monoclinic zinc metastannate (C2/m) by DFT-PBEsol (remark: doubtful) => hole mass (harmonic mean over directions) 2.774 m_e
Ti2N2O (Cmc21) by DFT (LDA) (remark: doubtful) => hole mass (harmonic mean over directions) 1.746 m_e
orthorhombic ordered SnS0.5Se0.5 (Amm2), freestanding sheet, 3 layers by DFT (LDA) (remark: doubtful) => hole mass (harmonic mean over directions) 0.132 m_e
monoclinic MoW2S5Se (Cm) by DFT (LDA) => hole mass (harmonic mean over directions) 0.789 m_e
monoclinic Zn3Mg3S2Se3Te (Pm) by DFT (LDA) => hole mass (harmonic mean over directions) 0.379 m_e
monoclinic ordered W0.5Mo0.5S2 (Cm), freestanding sheet, 1 layer by DFT (LDA) (remark: doubtful) => hole mass (harmonic mean over directions) 0.505 m_e
trigonal Sn2TiSiO8 (P3m1) by DFT-PBE => hole mass (harmonic mean over directions) 2.603 m_e
In3GaSe4 (Pm) by PBE+D3(BJ) => hole mass (harmonic mean over directions) 0.114 m_e, shear modulus (Hill average) 15.96 GPa, Young's modulus (Hill average) 40.23 GPa
monoclinic ZrHf2S4Se2 (C2/m), freestanding sheet, 2 layers by r2SCAN+D3(BJ) => hole mass (harmonic mean over directions) 0.243 m_e
triclinic Ta2ScYO8 (P1) by DFT-PBE => hole mass (harmonic mean over directions) 1.921 m_e
orthorhombic SnRb2Br3Cl3 (Fmm2) by PBE+D3 (remark: doubtful) => hole mass (harmonic mean over directions) 1.383 m_e
monoclinic GeSn3Si2N8 (Pm) by DFT-PBE (remark: doubtful) => hole mass (harmonic mean over directions) 1.946 m_e
MgSiO3 (R3c) by DFT-PBEsol => hole mass (harmonic mean over directions) 1.733 m_e
monoclinic HgCdZn4S6 (Pm) by DFT-PBEsol => hole mass (harmonic mean over directions) 0.317 m_e, energy of mixing from Cd5HgS6 and Zn5HgS6 in the Pm structure 7.419 meV/atom
orthorhombic Al5GaAs3P3 (Pmm2) by DFT-PBE => hole mass (harmonic mean over directions) 0.261 m_e, shear modulus (Hill average) 43.79 GPa, Young's modulus (Hill average) 109.7 GPa, highest zone-centre vibration of the computed cell 416.8 cm⁻¹, energy of mixing from GaAl5As6 and GaAl5P6 in the Pmm2 structure 8.300 meV/atom, Poisson's ratio (Hill average) 0.252
cubic Sn2PbBaO6 (Fm-3m) by DFT-PBE (remark: doubtful) => hole mass (harmonic mean over directions) 1.188 m_e